r2SCAN gives orthorhombic Mo₂O₉Zn₃ in Cmcm (NSP calculation) a formation enthalpy of -1.9 eV per atom.

r2SCAN gives hexagonal BPt₂Y in P6₂22 a formation enthalpy of -1.1 eV per atom.